Calculated properties

Crystal; System; Method; Remark; Isotropic component of the tin-119 hyperfine tensor [MHz]; ¹¹⁹Sn dipolar hyperfine coupling T (A∥ = a_iso + 2T) [MHz]
cassiterite (tin dioxide); point defect Sc_Sn, charge 0, spin 1/2, about Cs symmetry, nucleus: Sn with 6 O at 2.06 to 2.08 Å, 4.8 Å from the atom with the most spin, mean of 2 alike; HSE06 hybrid DFT; the isotropic part lacks core polarization; 15.8; -0.72